Calculated properties

With r2SCAN + SOC, we obtain for Al2CuMn [P4/mmm] a magnetocrystalline anisotropy energy per unit volume of 0.065 MJ/m³ and a magnetocrystalline energy of 0.021 meV per magnetic atom.
Calculations on CoCa2Si [R3m] with r2SCAN + SOC yield a magnetocrystalline anisotropy energy per unit volume of 0.035 MJ/m³ and a magnetocrystalline energy of 0.022 meV per magnetic atom.